DFT results

When the (1 1 0) surface plane of orthorhombic tridymite (O₂Si) [C222₁, #20] (t_film = 13.2 Å) is calculated with DFT-PBE, the E_surf is 1.7 J/m^2. In experiments on O2Si (amorphous), the mean surface energy is 0.259 J/m² (296 K, surface in air, HF solution calorimetry).
When rhombohedral Al₄HgNi(112̄0) [R3̄m, #166] (t_film = 8.3 Å) is calculated with MACE-MPA-0 (machine-learned potential), the E_surf is 1.0 J/m^2.